r2SCAN+rVV10 gives the (0 4 1) surface of P4S4 (space group P21/c, #14) a specific surface energy of 0.16 J m⁻². DFT-r2SCAN predicts that the (0 1 0) surface of Ge2Mg5Sr (space group Immm, #71) has a work function of 3.00 eV. r2SCANh gives AlAsSeZn (space group R3m, #160) a calculated direct gap Eg^dir of 2.55 eV, a calculated Eg (with SOC) of 2.45 eV, a density of 4.50 g/cc and an energy relative to competing phases of 3 meV/atom. optB86b-vdW predicts that Hf2PSe2 (space group R-3m) has a density of 8.35 g/cc, an energy relative to competing phases of 3 meV/atom and a N(EF) of 0.27 per eV per atom.